{"compound": "orthorhombic lanthanum gallium oxide", "space_group": "Pnma", "experiment": "static permittivity = 25 (perovskite, 298 K)", "method": "HSE06 hybrid DFT", "total (electronic + ionic) dielectric constant": 26.0}